{"formula": "GaMe3 adsorbed on hydroxylated monoclinic HfO2(-111), with 2.3 terminal OH and 2.3 bridging OH per nm²", "case": "molecular adsorption, coverage 0.76 nm⁻²", "xc": "r2SCAN+rVV10", "net Bader charge of the adsorbate [e]": -0.04, "E_vac(after adsorption) − E_vac(before adsorption) [eV]": 0.19}